DFT results

| Compound | Case | Theory | Remark | Relative Gibbs free energy of the TS (separated reactants = 0, 25 °C, forms Si-O and H-O, breaks Si-H and O-O, transfers 2 H) [kJ mol⁻¹] |
|---|---|---|---|---|
| Si-H oxidation in SiH(GeH3)2-H (SiGe model cluster) by CH3COOOH(aq) | extra explicit H2O: 3, etchant: 1 mol/L, mechanism: one-step oxidation | ωB97M-V/SMD//B3LYP-D4 | this method missed its lab check; probably too high, as this functional overestimates saddles with a long O-O bond | 144.4 |